Calculated properties

Calculations on a 2D form of B₂O₃ (R-3c) (2 layers) with rev-vdW-DF2 yield a cleavage energy of 0.28 J/m². Calculations on a 2D form of ZrSnSe₄ (P2/m) (1 layer) with DFT-LDA yield a cleavage energy of 0.22 J/m².